DFT results

Within LAK on r2SCAN geometries, an O atom (bonded to 2 In and 2 Zn; 3.35 Å from the defect) at an O vacancy holding one H (charge -1; as H on metal; the missing O was bonded to 2 In and 1 Ga; nearest metals Ga at 2.0 Å, In at 2.4 Å, In at 2.4 Å, Zn at 3.1 Å and Ga at 3.1 Å) in amorphous indium gallium zinc oxide with an atomic ratio of In:Ga:Zn = 2:1:3 (remark: such values missed their lab check; a learned potential made the glass; it may ionize in a larger cell; metals trap two of the electrons, and in HSE06 such forms are almost never as stable as charge +1; includes a lasting rearrangement of the glass) is found to have a ¹⁷O C_Q of 2.91 MHz.